Simulation summary

| formula | symmetry | case | functional | remark | surface energy per unit area [J m-2] | experiment |
|---|---|---|---|---|---|---|
| Ga3AsSb2(010) slab | Imm2 | 6.4 Å film | DFT (PBE) | - | 0.50 | - |
| PtZnAl4(100) slab | I422 | 6.1 Å film | PET-OMat-S (machine-learned potential) | - | 0.90 | - |
| ordered Na0.5K0.5Cl(11-20) slab | R-3m | 4.3 Å film | DFT (LDA) | doubtful: it includes the strain energy of another functional's geometry | 0.29 | - |
| WMo2Si6(001) slab | C222 | 6.6 Å film | DFT (PBEsol) | - | 2.27 | - |
| TiPtSi2(010) slab | Pmn21 | 5.5 Å film | DFT (PBEsol) | - | 1.84 | - |
| tetragonal SrTiO3 | I4/mcm | (100) surface, 11.1 Å film | PBE+U | doubtful: it includes the strain energy of another functional's geometry | 1.19 | - |
| clinopyroxene MgGeO3(001) slab | C2/c | 7.6 Å film | vdW-DF2 | doubtful: it includes the strain energy of another functional's geometry | 1.38 | - |
| ZrN | P63/mmc | (10-10) surface, 8.2 Å film | WC | - | 2.49 | - |
| ordered Sn0.5Si0.5O2(100) slab | P-421m | 9.1 Å film | RPBE | doubtful: it includes the strain energy of another functional's geometry | 0.52 | - |
| ZnHgTe2 | R3m | (11-20) surface, 11.3 Å film | Stillinger-Weber (force field) | - | 0.54 | - |
| SnPbSi3CGe4(010) slab | Cm | 7.8 Å film | DFT (r2SCAN) | doubtful: it includes the strain energy of another functional's geometry | 0.72 | - |
| ordered Sn0.5Ge0.5S(010) slab | Cm | 5.8 Å film | DFT (LDA) | - | 0.51 | - |
| Li2TiF6 | P42/mnm | (001) surface, 4.5 Å film | DFT (PBEsol) | - | 0.28 | - |
| NiSi(001) slab | Pmmn | 9.4 Å film | MACE-MPA-0 (machine-learned potential) | doubtful | 1.89 | - |
| hcp Mg | P63/mmc | (0001) surface, 10.3 Å film | PET-OMat-S (machine-learned potential) | - | 0.52 | Mg (P63/mmc): mean surface energy = 0.79 J/m² |
| RbC8(10-10) slab | P6/mmm | 8.5 Å film | PET-OMat-S (machine-learned potential) | - | 2.50 | - |
| TiCoBi | F-43m | (110) surface, 10.5 Å film | DFT (LDA) | doubtful: it includes the strain energy of another functional's geometry | 1.79 | - |
| GeSiO4 | P21/c | (010) surface, 8.6 Å film | PBE+D3(BJ) | doubtful: it includes the strain energy of another functional's geometry | 1.29 | - |
| LiFeAs(100) slab | P4/nmm | 3.8 Å film | MACE-MPA-0 (machine-learned potential) | - | 1.10 | - |
| CdSnTe3(11-20) slab | R3m | 8.7 Å film | DFT (LDA) | doubtful: it includes the strain energy of another functional's geometry | 0.33 | - |
| MnNiSeTe(11-20) slab | P3m1 | 3.9 Å film | DFT (PBE) | doubtful | 0.11 | - |
| Na3BiO4(100) slab | I-42m | 7.9 Å film | MACE-MPA-0 (machine-learned potential) | - | 0.66 | - |
| Li2Au3Sn(010) slab | C2/m | 8.4 Å film | SevenNet-0 (machine-learned potential) | - | 0.54 | - |
| InGaN2 | P3m1 | (11-20) surface, 8.4 Å film | PBE+D3(BJ) | doubtful: it includes the strain energy of another functional's geometry | 1.59 | - |